Calculated properties

melt-quenched amorphous InGaZnO4 (quench rate 270 K/ps), Ga atom (bonded to 4 O at 1.82 to 1.88 Å), pristine structure from quench run 2 by r²SCAN with semicore states (remark: such values missed their lab check; a learned potential made the glass) => ⁷¹Ga quadrupole coupling constant (C_Q) -18.5 MHz